First-principles data

* As2Rh3Sb2 (space group #14), 121Sb Mössbauer effect: DFT-r2SCAN Sb Mössbauer isomer shift with respect to InSb -0.36 mm/s, signed quadrupole coupling constant (QCC) of Sb -8.42 mm/s, main component Vzz of the EFG tensor at Sb 19.2 ×10²¹ V/m², EFG asymmetry parameter η at the Sb site 0.34
* AsCa3Sb (space group #64), 121Sb Mössbauer effect: r²SCAN+rVV10 Sb Mössbauer isomer shift with respect to InSb 1.41 mm/s, signed quadrupole coupling constant (QCC) of Sb 2.97 mm/s, main component Vzz of the EFG tensor at Sb -6.76 ×10²¹ V/m², EFG asymmetry parameter η at the Sb site 0.68
* Cs3YSb2 (space group Ibam), 121Sb Mössbauer spectrum: r²SCAN+rVV10 Sb Mössbauer isomer shift with respect to InSb 1.08 mm/s, signed quadrupole coupling constant (QCC) of Sb -2.99 mm/s, main component Vzz of the EFG tensor at Sb 6.81 ×10²¹ V/m², EFG asymmetry parameter η at the Sb site 0.24
* Sr6Sb2N (space group P21/c), 121Sb Mössbauer spectrum: r²SCAN+rVV10 Sb Mössbauer isomer shift with respect to InSb 1.21 mm/s, signed quadrupole coupling constant (QCC) of Sb -2.54 mm/s, main component Vzz of the EFG tensor at Sb 5.78 ×10²¹ V/m², EFG asymmetry parameter η at the Sb site 0.68